Computed values

Zr2Co2Al in P4/mbm, (100) surface, 13.7 Å film; LDA; E_vac − E_F: 3.8 eV
BaPtGa in P4/nmm; rev-vdW-DF2; calculated energy band gap: 0.0 eV
Y6Rh5Cu in Cmmm; r²SCAN; V/N: 20 Å³ per atom
SrNi4Sn2(101) slab in I4/mcm, thickness t = 10.9 Å; r²SCAN; ⟨d_NN⟩: 2.533 Å; distance between the top and bottom atomic planes of the slab: 9.951 Å; closest atom–atom distance: 2.299 Å
In3Al2P4As in Imm2, (010) surface, 6.1 Å film; HISS; E_vac − E_VBM: 5.8 eV
Sc2RuBi in P4/mmm, (110) surface, 6.9 Å film; EV93; E_vac − E_F: 3.3 eV
Sb4SiSe4S4 in Imm2; HSE06; E_form: -0.3 eV per atom
BeMg2Te2Se in Cm; r²SCAN; m_h* (harmonic average over directions): 0.507 m_0
stannite Cu2ZnGeS4 in I-42m, Cd substituting for Ge, 1 in 4; DD-RSH-CAM (remark: doubtful); net μ_spin per cell: 0.250 μB; maximum local spin moment: 0.022 μB
HfTi5In6(001) slab in Immm, thickness t = 6.3 Å; SevenNet-l3i5 (machine-learned potential); surface energy: 1.1 J m-2
Pd3Se2(100) slab in Cmcm, thickness t = 7.1 Å; HSE06; calculated energy band gap: 0.0 eV
Na2AgCl3 in I4/mmm; LAK; m_h* (harmonic average over directions): 0.813 m_0
ZrFe3B2 in P6/mmm; v2-sregTM; average DOS within approximately ±0.4 eV of the Fermi level: 0.696 states/eV per atom; DOS spin polarization near E_F: -40.07 %; maximum local spin moment: 1.051 μB
GdBi in Fm-3m, (001) surface, 15.7 Å film; SOGGA; maximum local spin moment: 6.794 μB
RhNi4Al5 in P4/mmm, (110) surface, 4.1 Å film; PBEsol; E_vac − E_F: 4.8 eV
HfTiN2 in I41/amd; HLE17; average DOS within approximately ±0.2 eV of the Fermi level: 0.449 states/eV per atom